r²SCANh run on HfTaO3N in #4 finished: magnetic moment per atom = 0.00 μ_B/atom
r2SCAN run on BeGeN2 in Pmc21 finished: volume per atom = 9.2 Å³ per atom
G₀W₀@r²SCAN run on Cd2SbAs3 in #5, start: r²SCAN, carriers: holes finished: G0W0 hole effective mass along the lightest direction = 0.18 m0, G0W0 hole effective mass along the heaviest direction = 0.67 m0, assured hole DOS mass m_dh from single-shot GW = 0.28 m0, G0W0 Fermi surface complexity factor for holes = 1.1, assured N_v*K* for holes from single-shot GW = 1.1
r2SCAN run on BeB2O4 in #31 finished: magnetic moment per atom = 0.00 μ_B/atom
r²SCAN+rVV10 run on Al10As4S9 in #173 finished: formation energy = -0.99 eV atom⁻¹
r2SCAN run on Cs2LiScF6 in Fm-3m finished: magnetic moment per atom = 0.00 μ_B/atom
r2SCAN run on HgTl3 in Pm-3m finished: degree of current spin polarization (negative when minority-spin dominated) = 0.00 %, ω_p,min over all directions = 8.71 eV, plasma frequency maximized over polarization directions = 8.71 eV, ρ × λ = 8.1 10⁻¹⁶ Ω m², ρλ along the best axis = 8.1 10⁻¹⁶ Ω m², resistivity times electron mean free path along the axis where the product is largest = 8.1 10⁻¹⁶ Ω m²
r2SCAN run on alpha-ZrSi finished: shear modulus G = 99 GPa, modulus of elasticity = 243 GPa
r2SCAN run on PtSn2O6 in #136 finished: crystal density = 8.33 g/cc, E_hull (compound itself excluded from the hull) = 11 meV atom⁻¹, E_coh = 4.69 eV atom⁻¹
r2SCAN run on Sr3Ca2Ge in #213 finished: B_0 = 18 GPa
r²SCAN+U run on Ni13VO16 in #123 finished: B_0 = 181 GPa
r2SCAN run on Mg3Al2Si6O18 in #66 finished: shear modulus G = 56 GPa, modulus of elasticity = 149 GPa